Q: What does HSE06 hybrid DFT give for an indium–arsenic divacancy in CuAu-I ordered In0.5Ga0.5As (No. 115) (ordered alloy, lowest-energy configuration for each charge state) (remark: it may have changed its form; not checked against measurements)?
A: The change in defect formation energy at +2% biaxial strain in the (001) plane for charge state +1, with the Fermi level at the VBM is 13 meV.

Q: What does HSE06 hybrid DFT give for a pair made of a missing C atom and As at the Si position in 4H-SiC (ground-state structure at each charge state q) (remark: it may have changed its form; not checked against measurements)?
A: The change in defect formation energy at +2% biaxial strain in the (001) plane for charge state -1, with the Fermi level at the VBM is -460 meV.

Task: estimate the HSE06 hybrid DFT result for a missing O atom in θ-Al2O3 (ground-state structure at each charge state q) (remark: the supercell may bias an open shell's anisotropy; a charge isn't stable at this strain; not checked against measurements).
Answer: change in defect formation energy at +2% biaxial strain in the (001) plane for charge state -1, with the Fermi level at the VBM 14 meV

Q: What does HSE06 hybrid DFT give for the Hf self-interstitial in monoclinic HfO2 (ground-state structure at each charge state q) (remark: it may have changed its form; not checked against measurements)?
A: The change in defect formation energy at +2% biaxial strain in the (001) plane for charge state +2, with the Fermi level at the VBM is -448 meV.